First-principles data

Within HISS, a neutral N vacancy (site 4 of 8) in In3GaAl4N8 (space group P3m1) (48-atom cell) is found to have a calculated maximum gap around the Fermi energy of 0.852 eV, a calculated HOMO-LUMO energy gap ΔE_HL of 0.817 eV, a net spin magnetic moment per cell of 1 μB and a highest spin moment of any atom of 0.078 μB. CrF5 (space group Pbcm, orthorhombic) was studied in HSEsol (remark: doubtful), where its calculated maximum gap around the Fermi energy equals 2.853 eV. Within r²SCAN, the neutral point defect V_Se (next to 3 Ba, 1 Ca and 2 Sr) in Ba2CaSe4Sr (space group P2/m, monoclinic) (supercell size: 32 atoms) (remark: doubtful) is found to have a calculated maximum gap around the Fermi energy of 1.800 eV. The point defect P_S in a sheet of MoSSe (1/12 substitution) was studied in HISS, where its calculated maximum gap around the Fermi energy equals 0.955 eV, its calculated HOMO-LUMO energy gap ΔE_HL equals 0.952 eV, its net spin magnetic moment per cell equals 1 μB and its highest spin moment of any atom equals 0.293 μB. Within LDA, AlGa2In4P7 (space group R3m, rhombohedral) is found to have a calculated maximum gap around the Fermi energy of 0.586 eV and a calculated HOMO-LUMO energy gap ΔE_HL of 0.586 eV. Ag2SiTe3 (space group P21/c, monoclinic) was studied in HSE, where its calculated maximum gap around the Fermi energy equals 1.030 eV and its calculated HOMO-LUMO energy gap ΔE_HL equals 1.030 eV. Within vdW-DF-C09, a neutral Br vacancy in Cs2ZrCl4Br2 (space group C2/m) (36-atom cell) is found to have a calculated maximum gap around the Fermi energy of 3.101 eV and a calculated HOMO-LUMO energy gap ΔE_HL of 0.033 eV. The point defect Cd_Zn in Cl4SrZn (space group C2/c, monoclinic) (1/4 substitution) was studied in r²SCAN, where its calculated maximum gap around the Fermi energy equals 4.994 eV and its calculated HOMO-LUMO energy gap ΔE_HL equals 4.994 eV. Within B3PW91, Cd2MgO5Zn2 (space group Cm, monoclinic) is found to have a calculated maximum gap around the Fermi energy of 2.220 eV and a calculated HOMO-LUMO energy gap ΔE_HL of 2.220 eV. The point defect Te_Br in BeBr4Cu2 (space group I-42m, tetragonal) (1/20 substitution) was studied in GW (G0W0 from r²SCAN), where its calculated maximum gap around the Fermi energy equals 1.816 eV. Al7GaN8 (space group Amm2, orthorhombic) was studied in HSE, where its calculated maximum gap around the Fermi energy equals 4.336 eV and its calculated HOMO-LUMO energy gap ΔE_HL equals 4.336 eV. Bi2Ca2Se5 (space group P-3m1, trigonal) was studied in optB86b-vdW, where its calculated maximum gap around the Fermi energy equals 0.880 eV and its calculated HOMO-LUMO energy gap ΔE_HL equals 0.880 eV. Within HSE, the neutral point defect V_S (site 1 of 6) in S6TeZn7 (space group Cm, monoclinic) (supercell size: 42 atoms) is found to have a calculated maximum gap around the Fermi energy of 2.063 eV and a calculated HOMO-LUMO energy gap ΔE_HL of 2.063 eV. Within LDA, the neutral point defect V_As in AsSe3Tl (space group P21, monoclinic) (supercell size: 40 atoms) is found to have a calculated maximum gap around the Fermi energy of 0.900 eV and a calculated HOMO-LUMO energy gap ΔE_HL of 0.000 eV. Cd2RaSb2 (space group P-3m1, trigonal) was studied in HSE, where its calculated maximum gap around the Fermi energy equals 0.459 eV and its calculated HOMO-LUMO energy gap ΔE_HL equals 0.459 eV. The point defect Zn_Tl in O6Ra2TaTl (space group Fm-3m, cubic) (1/4 substitution) was studied in HSEsol, where its calculated maximum gap around the Fermi energy equals 3.199 eV, its calculated HOMO-LUMO energy gap ΔE_HL equals 0.000 eV, its net spin magnetic moment per cell equals 1 μB and its highest spin moment of any atom equals 0.090 μB.